compound  symmetry  method  result
FeNi12Cu3  P4/mmm  DFT (r2SCAN)  magnetisation 0.70 T; spin polarisation at Fermi level -62 %
Cr4PuS8  R-3m  DFT (r2SCAN)  magnetisation 0.45 T; spin polarisation at Fermi level 100 %
Mg2CrN3  Cmc2_1  DFT (r2SCAN)  magnetisation 0.17 T
Fr2RbMoF6  Fm-3m  r²SCAN+U  magnetisation 0.16 T
sarcopside-type cobalt(II) phosphate  P2_1/c  r²SCAN+U  magnetisation 0.24 T
BaCa2YPt  P4/mmm  DFT (r2SCAN)  magnetisation 0.015 T; spin polarisation at Fermi level 13 %
YSc2HfS6  R3  DFT (r2SCAN)  magnetisation 0.047 T; spin polarisation at Fermi level 39 %
Eu2PBr  R-3m  r²SCAN+rVV10  magnetisation 1.44 T; spin polarisation at Fermi level 96 %
Pu3SeBr7  P3m1  r²SCAN+rVV10  magnetisation 0.45 T
LiTiTe2  P-3m1  DFT (r2SCAN)  magnetisation 0.12 T; spin polarisation at Fermi level 100 %
RbLiPa2Te5  I4/mcm  r²SCAN+rVV10  magnetisation 0.082 T; spin polarisation at Fermi level 100 %
Ca2MnNpO6  R-3  r²SCAN+U  magnetisation 0.53 T
La2NiInO6  P2_1/c  r²SCAN+U  magnetisation 0.091 T
V12MnSi3  Pmmm  DFT (r2SCAN)  magnetisation 0.054 T; spin polarisation at Fermi level -22 %
Ag2PbInCl8  P2/m  r²SCAN+rVV10  magnetisation 0.037 T; spin polarisation at Fermi level -89 %
KNaMoF6  P-31c  r²SCAN+U  magnetisation 0.15 T
Nb6GaSn  Pm-3  DFT (r2SCAN)  magnetisation 0.14 T; spin polarisation at Fermi level 0.0 %
CsTl2PuBr6  P2_1/c  r²SCAN+U  magnetisation 0.14 T
palladium(II) fluorosulfate  P-3  r²SCAN+rVV10  magnetisation 0.16 T
Cr3Rh4  C2/m  DFT (r2SCAN)  magnetisation 0.25 T; spin polarisation at Fermi level 18 %
NaSrCd2F8  Pmmm  DFT (r2SCAN)  magnetisation 0.071 T; spin polarisation at Fermi level -100 %
CaCo2As2  I4/mmm  DFT (r2SCAN)  magnetisation 0.24 T; spin polarisation at Fermi level 16 %
Ba3U2PuS9  C2/m  r²SCAN+rVV10  magnetisation 0.22 T; spin polarisation at Fermi level 100 %
Fe5B6  Cmmm  DFT (r2SCAN)  magnetisation 1.22 T; spin polarisation at Fermi level -44 %